β-PbF2(111), top Pb atom (originally bonded to 7 F) carrying 2 Me2amd (the surface has 2 F fewer; Me2amd = N,N'-dimethylacetamidinate), 1.35 nm² cell; r2SCAN+rVV10; Bader charge on Pb: 1.48 e; total ligand charge by Bader partitioning: -1.39 e; displacement of the Pb atom toward the vacuum: 0.03 Å; d_min(Pb–surface): 2.40 Å; remaining surface coordination of the Pb atom, ligands excluded: 3